Simulation summary

Compound & Case & Functional & Total spin squared ⟨S²⟩ at an interatomic distance of 0.1 Å & Total spin squared ⟨S²⟩ at an interatomic distance of 0.125 Å & Total spin squared ⟨S²⟩ at an interatomic distance of 0.15 Å & Total spin squared ⟨S²⟩ at an interatomic distance of 0.2 Å & Total spin squared ⟨S²⟩ at an interatomic distance of 0.25 Å & Total spin squared ⟨S²⟩ at an interatomic distance of 0.3 Å \\
\hline
an isolated pair of neutral Be and Br atoms & lowest electronic state found, spin-unrestricted & scalar-relativistic r²SCAN & 0.76 & 0.76 & 0.76 & 0.76 & 0.76 & 0.76 \\